Simulation summary

Task: estimate the MACE-MPA-0+D3(BJ) (machine-learned potential) result for GaIn5As2P4 (P1) (uniaxial strain ∥ [010]: -2%).
Answer: strain energy per atom 2.441 meV per atom and longitudinal stress in uniaxial tension (+) or compression (−) -1.513 GPa

Task: estimate the PET-OMat-S (machine-learned potential) result for Ta2La3N3O4 (I-4m2) (uniaxial strain ∥ [110]: -0.75%).
Answer: strain energy per atom 0.350 meV per atom and longitudinal stress in uniaxial tension (+) or compression (−) -1.018 GPa

Q: What does CHGNet 0.3.0 (machine-learned potential) give for ordered Ta1.5Nb0.5O5 (Amm2) (uniaxial strain ∥ [100]: +1.5%, transverse dimensions constant)?
A: The strain energy per atom is 2.166 meV per atom and the longitudinal stress in uniaxial tension (+) or compression (−) is 2.800 GPa.

Task: estimate the DFT (PBEsol) result for SnMgN2 (R3m) (under biaxial strain of +2% in the (11-20) plane).
Answer: strain energy per atom 8.029 meV per atom and average in-plane normal stress (+ tensile, − compressive) 4.652 GPa

Q: What does SevenNet-l3i5+D3(BJ) (machine-learned potential) give for ordered Cd0.5Zn0.5O (R3m) (under biaxial strain of -1% in the (11-20) plane)?
A: The strain energy per atom is 1.368 meV per atom and the average in-plane normal stress (+ tensile, − compressive) is -1.507 GPa.

Q: What does SevenNet-0+D3(BJ) (machine-learned potential) give for CuSe2O5 (C2/c) (+1.5% (010) biaxial strain, out-of-plane dimension fixed) (remark: not the ground state)?
A: The strain energy per atom is 0.837 meV per atom and the average in-plane normal stress (+ tensile, − compressive) is 0.602 GPa.

Q: What does rigid-ion Morse (force field) give for SiGeO4 (Cmmm) (+1.5% uniaxial strain along [001])?
A: The strain energy per atom is 2.445 meV per atom and the longitudinal stress in uniaxial tension (+) or compression (−) is 5.853 GPa.

Q: What does Stillinger-Weber (force field) give for CdZnSe2 (P3m1) (-3% uniaxial strain along [1-100], other dimensions held)?
A: The strain energy per atom is 7.997 meV per atom and the longitudinal stress in uniaxial tension (+) or compression (−) is -3.386 GPa.